Within DFT (r2SCAN), VNbW2Te8 in Imm2 (remark: doubtful: it includes the strain energy of another functional's geometry) is found to have an energy of mixing ΔE_mix (reference states: WVTe4 and WNbTe4, both in space group P-6m2) of -5.607 meV per atom.